Computed values

With ωB97X-D3(BJ), we obtain for gaseous MoCl3I⁻ (quartet, anion of: trichloroiodomolybdenum) a shortest central atom–ligand distance d(Mo–Cl) of 2.295 Å, a longest Mo(center)–Cl(ligand) distance of 2.360 Å, a r(Mo-I) of 2.691 Å, a Cl-Mo-Cl bond angle (min.) of 100 degrees, a largest chlorine–molybdenum–chlorine bond angle of 115 degrees and a smallest chlorine–molybdenum–iodine angle of 99 degrees.
With PBE0-D3(BJ), we obtain for gaseous MoCl3(OH)2 a shortest Mo-Cl distance, centre to ligand of 2.239 Å, a max. Mo-Cl bond length (central atom to ligand) of 2.376 Å, a d(Mo-O), centre to ligand of 1.833 Å, an IAO net atomic charge on the central molybdenum atom of 1.52 e and a net Bader charge on the Mo center of 2.37 e.
With ωB97X-D3(BJ), we obtain for gaseous MoCl5(OMe2)⁺ (singlet, cation of: pentachloro(dimethyl ether)molybdenum) a shortest central atom–ligand distance d(Mo–Cl) of 2.157 Å, a longest Mo(center)–Cl(ligand) distance of 2.230 Å, a r(Mo-O) of 2.268 Å, a Cl-Mo-Cl bond angle (min.) of 88 degrees, a largest chlorine–molybdenum–chlorine bond angle of 165 degrees and a smallest chlorine–molybdenum–oxygen angle of 81 degrees.
Calculations on gaseous MoCl4(PMe3) (name: tetrachloro(trimethylphosphine)molybdenum) with ωB97X-D3(BJ) yield a shortest central atom–ligand distance d(Mo–Cl) of 2.261 Å, a longest Mo(center)–Cl(ligand) distance of 2.311 Å, a r(Mo-P) of 2.503 Å, a Cl-Mo-Cl bond angle (min.) of 97 degrees, a largest chlorine–molybdenum–chlorine bond angle of 119 degrees and a smallest chlorine–molybdenum–phosphorus angle of 83 degrees.
With ωB97X-D3(BJ), we obtain for gaseous MoCl3(OMe)⁺ (doublet, cation of: trichloro(methoxo)molybdenum) a shortest central atom–ligand distance d(Mo–Cl) of 2.167 Å, a longest Mo(center)–Cl(ligand) distance of 2.178 Å, a r(Mo-O) of 1.758 Å, a Cl-Mo-Cl bond angle (min.) of 104 degrees, a largest chlorine–molybdenum–chlorine bond angle of 111 degrees and a smallest chlorine–molybdenum–oxygen angle of 106 degrees.
Calculations on gaseous MoCl5(NCO) (name: pentachloro(isocyanato)molybdenum) with ωB97X-D3(BJ) yield a shortest central atom–ligand distance d(Mo–Cl) of 2.261 Å, a longest Mo(center)–Cl(ligand) distance of 2.305 Å, a r(Mo-N) of 1.909 Å, a Cl-Mo-Cl bond angle (min.) of 85 degrees, a largest chlorine–molybdenum–chlorine bond angle of 180 degrees and a smallest chlorine–molybdenum–nitrogen angle of 85 degrees.
With ωB97X-D3(BJ), we obtain for gaseous MoCl3(PMe3)⁻ (quintet, anion of: trichloro(trimethylphosphine)molybdenum) a shortest central atom–ligand distance d(Mo–Cl) of 2.410 Å, a longest Mo(center)–Cl(ligand) distance of 2.450 Å, a r(Mo-P) of 2.492 Å, a Cl-Mo-Cl bond angle (min.) of 95 degrees, a largest chlorine–molybdenum–chlorine bond angle of 169 degrees and a smallest chlorine–molybdenum–phosphorus angle of 82 degrees.
Calculations on gaseous MoCl4(NH2)⁻ (triplet, anion of: amidotetrachloromolybdenum) with ωB97X-D3(BJ) yield a shortest central atom–ligand distance d(Mo–Cl) of 2.303 Å, a longest Mo(center)–Cl(ligand) distance of 2.400 Å, a r(Mo-N) of 1.885 Å, a Cl-Mo-Cl bond angle (min.) of 91 degrees, a largest chlorine–molybdenum–chlorine bond angle of 174 degrees and a smallest chlorine–molybdenum–nitrogen angle of 87 degrees.
Calculations on gaseous MoCl5(SMe)⁻ (doublet, anion of: pentachloro(methanethiolato)molybdenum) with ωB97X-D3(BJ) yield a shortest central atom–ligand distance d(Mo–Cl) of 2.320 Å, a longest Mo(center)–Cl(ligand) distance of 2.369 Å, a r(Mo-S) of 2.289 Å, a Cl-Mo-Cl bond angle (min.) of 85 degrees, a largest chlorine–molybdenum–chlorine bond angle of 175 degrees and a smallest chlorine–molybdenum–sulfur angle of 84 degrees.
Calculations on gaseous MoCl5(SMe2)⁻ (triplet, anion of: pentachloro(dimethyl sulfide)molybdenum) with ωB97X-D3(BJ) yield a shortest central atom–ligand distance d(Mo–Cl) of 2.286 Å, a longest Mo(center)–Cl(ligand) distance of 2.398 Å, a r(Mo-S) of 2.601 Å, a Cl-Mo-Cl bond angle (min.) of 87 degrees, a largest chlorine–molybdenum–chlorine bond angle of 174 degrees and a smallest chlorine–molybdenum–sulfur angle of 80 degrees.
Calculations on gaseous MoCl5(NH2) (name: amidopentachloromolybdenum) with ωB97X-D3(BJ) yield a shortest central atom–ligand distance d(Mo–Cl) of 2.285 Å, a longest Mo(center)–Cl(ligand) distance of 2.305 Å, a r(Mo-N) of 1.906 Å, a Cl-Mo-Cl bond angle (min.) of 85 degrees, a largest chlorine–molybdenum–chlorine bond angle of 162 degrees and a smallest chlorine–molybdenum–nitrogen angle of 77 degrees.
With ωB97X-D3(BJ), we obtain for gaseous MoCl5(SMe)⁺ (doublet, rearranged, cation of: pentachloro(methanethiolato)molybdenum) a minimum interatomic separation between Mo and Cl of 2.159 Å and a r(Mo-S) of 2.533 Å.